{"compound": "SrRh2", "space_group": "Fd-3m", "system": "neutral Sr vacancy, 24-atom cell, Sr-rich", "method": "r2SCAN+rVV10", "remark": "doubtful: it includes the strain energy of another functional's geometry", "formation energy E_f [eV]": 3.2}
{"compound": "GeSb2Te4", "system": "neutral Te-on-Ge antisite in a sheet, 28-atom cell", "method": "DFT (PBEsol)", "remark": "doubtful", "ionization potential [eV]": 4.5}
{"compound": "In3PAs2", "space_group": "I-4m2", "system": "Pb substituting for In (next to 4 As), under -1.5% of biaxial strain in the (001) plane, 6.67% Pb", "method": "DFT (PBEsol)", "unit-cell parameter a [Å]": 4.198, "unit-cell parameter c [Å]": 18.49, "avg. dopant–NN distance (4 neighbors) [Å]": 2.727, "relative change in volume per atom [%]": 1.333}
{"compound": "tetragonal ordered Sn₀.₅Ge₀.₅O₂", "space_group": "P4̄2₁m, No. 113", "method": "MS2", "remark": "doubtful: it includes the strain energy of another functional's geometry", "formation energy from the elements [eV per atom]": -1.8}
{"compound": "rhombohedral GeBiSbTe₄", "space_group": "R3m, No. 160", "system": "2D form, 2L", "method": "r2SCAN+rVV10", "remark": "doubtful", "ionization potential [eV]": 4.5}
{"compound": "orthorhombic NbWS₄", "space_group": "Pmmn, No. 59", "system": "2D form, 2L", "method": "PBE+D3(BJ)", "average nearest-neighbour interatomic distance [Å]": 2.419, "out-of-plane distance between the outermost atoms [Å]": 9.143, "mean interlayer distance [Å]": 5.987}
{"compound": "monoclinic Bi₂Sb₂Se₃Te₃", "space_group": "Pm, No. 6", "method": "PBEsol+D3(BJ)", "remark": "doubtful: the gap is so narrow that the bands may be inverted", "conduction-band effective mass [m_0]": 0.19}
{"compound": "rhombohedral Bi₄Te₂Se (112̄0) surface", "space_group": "R3̄m, No. 166", "system": "8.8 Å slab", "method": "DFT (PBE)", "work function Φ [eV]": 3.9}
{"compound": "SnPbZrTiO6", "space_group": "Pmm2", "method": "DFT (PBE)", "largest normal-mode wavenumber at the simulation cell's Brillouin-zone center [cm-1]": 764.4, "direction-averaged hole mass m_h (harmonic mean) [m_0]": 0.545}
{"compound": "hexagonal Sc3In", "space_group": "P63/mmc", "system": "neutral H interstitial, 24-atom cell", "method": "DFT-LDA", "remark": "doubtful", "density of states within about 0.4 eV of the Fermi energy [states/eV per atom]": 1.392}
{"compound": "cubic CoMn", "space_group": "Pm3̄m, No. 221", "method": "DFT (PBEsol)", "unit-cell parameter a [Å]": 2.809, "density [g cm⁻³]": 8.531, "average nearest-neighbour interatomic distance [Å]": 2.433, "minimum distance between any two atoms [Å]": 2.433}
{"compound": "triclinic Ge₅Si₇", "space_group": "P1, No. 1", "system": "In_Ge (site 5 of 5), site fraction 1/10", "method": "DFT (PBEsol)", "remark": "doubtful", "substitutional energy [eV]": 1.2}
{"compound": "rhombohedral TlAlPAs", "space_group": "R3m, No. 160", "system": "Cd_Tl (next to 1 As and 3 P), site fraction 1/8", "method": "DFT (PBE)", "substitutional energy [eV]": -0.4}
{"compound": "rhombohedral ZrSiC₂", "space_group": "R3m, No. 160", "system": "neutral C_Zr, biaxial ε_∥ = +3.6%, (0001) plane in the ordered lattice's basis, cell size 28 atoms", "method": "DFT (PBEsol)", "mean radial shift ⟨Δr⟩ of the defect's first neighbours (negative if inward) [Å]": -0.283, "largest atomic shift in the host crystal [Å]": 0.480}
{"compound": "monoclinic BaGa₂As₂ (010) surface", "space_group": "P2₁/c, No. 14", "system": "19.7 Å slab", "method": "DFT (PBEsol)", "computed direct gap E_g,dir [eV]": 0.886}
{"compound": "ZrTiSi2", "space_group": "P21/m", "system": "(100) surface, 15.4 Å film", "method": "DFT (r2SCAN)", "density of states within about 0.2 eV of the Fermi energy [states/eV per atom]": 0.475}